First-principles data

compound	space group	system	method	mean outward shift of the defect site's first shell of neighbours [Å]	largest shift of a host atom [Å]
NbTi$_3$O$_8$	Cm	neutral Ti vacancy (V$_\text{Ti}$) (site 1 of 3), 36-atom cell	r²SCAN	0.172	0.366
ScHfZr$_2$N$_4$	P2/m	neutral Hf-on-Sc antisite defect (Hf$_\text{Sc}$), 32-atom cell	r²SCAN	-0.016	0.034
Au$_2$AgInSb	P3m1	neutral Sb-on-In antisite defect (Sb$_\text{In}$), 30-atom cell	r²SCAN	0.011	0.081
Pb4S3Se	Fmm2	neutral Se-on-Pb antisite (next to 4 S and 2 Se), 32-atom cell	r²SCAN	-0.109	0.376
ScPdGa$_5$	P4/mmm	neutral Sc-on-Pd antisite defect (Sc$_\text{Pd}$), 28-atom cell	r²SCAN	0.061	0.061
Cs$_2$RbInI$_4$	P2/m	neutral Cs-on-Rb antisite defect (Cs$_\text{Rb}$), 32-atom cell	r²SCAN	0.100	0.110
GaAl$_3$As$_4$	I$\bar{4}$2m	neutral Ga-on-Al antisite defect (Ga$_\text{Al}$) (site 2 of 2), 32-atom cell	r²SCAN	0.004	0.004
Ca3AuIn3Ge2	P31m	neutral Ge vacancy, 27-atom cell	r²SCAN	-0.021	0.096